With ωB97M-V//r2SCAN+rVV10, we obtain for the reaction Hf(NMe2)* + 3 F* → Hf vacancy + HfF3(NMe2)(g) at a top Hf atom (originally bonded to 6 F) on amorphous form of HfOF2 (cell area 1.39 nm²) (remark: not checked against measurements; one site of one small amorphous model) an energy change on desorption of the etch product of 3.42 eV. With RPBE//r2SCAN+rVV10, we obtain for the reaction YCl* + 2 F* → YF2Cl(g) at the added Y atom (originally bonded to 6 F) on YF3(010) surface with one added formula unit of YF3 (cell area 1.66 nm²) (remark: not checked against measurements) an energy change on desorption of the etch product of 1.81 eV. With rev-vdW-DF2//r2SCAN+rVV10, we obtain for the reaction Sc(CH3CN)* + 3 F* → Sc vacancy + ScF3(CH3CN)(g) at a top Sc atom (originally bonded to 5 F) on (100) ScF3 at the fivefold site (cell area 1.62 nm²) (remark: not checked against measurements; includes a rearrangement of the surface; the vacancy's form may be peculiar to r2SCAN+rVV10) an energy change on desorption of the etch product of 5.20 eV. Calculations on the reaction Al(PMe3)2* + 3 F* → Al vacancy + AlF3(PMe3)2(g) at a top Al atom (originally bonded to 5 F) on α-AlF3(11-20) surface (cell area 1.39 nm²) with rev-vdW-DF2//r2SCAN+rVV10 (remark: not checked against measurements; a state may be metastable) yield an energy change on desorption of the etch product of 2.89 eV. Calculations on the reaction Ni(NH2)2* → Ni vacancy + Ni(NH2)2(g) at a top Ni atom (originally bonded to 5 Cl) on NiCl2(10-14) (1.44 nm² cell) with RPBE//r2SCAN+rVV10 (remark: not checked against measurements; another spin state is close in energy; its electronic state is in doubt) yield an energy change on desorption of the etch product of 1.81 eV. With r2SCAN+rVV10, we obtain for the reaction GaBr3* → Ga vacancy + GaBr3(g) at a top Ga atom (originally bonded to 6 F) on GaF3(01-12) (6-fold coordinated site) (cell area 2.01 nm²) (remark: not checked against measurements; a state may be metastable) an energy change on desorption of the etch product of 2.72 eV. With ωB97M-V//r2SCAN+rVV10, we obtain for the reaction Mg(CH3)* + F* → Mg vacancy + MgF(CH3)(g) at a top Mg atom (originally bonded to 3 O and 3 F) on fluorinated MgO(111), with 13.1 F per nm² (cell area 1.22 nm²) (remark: not checked against measurements) an energy change on desorption of the etch product of 5.84 eV. With RPBE//r2SCAN+rVV10, we obtain for the reaction Hf(OH)* + 3 F* → Hf vacancy + HfF3(OH)(g) at a top Hf atom (originally bonded to 6 F; already out on the surface, 6.3 Å from its lattice site) on fluorinated m-HfO2(-111) with 18.3 F/nm² (on a reconstructed surface, cell area 1.31 nm²) (remark: not checked against measurements; the surface has many rebuilt forms, and lower ones may exist; the surface is metastable, as it has a lower form) an energy change on desorption of the etch product of 0.00 eV.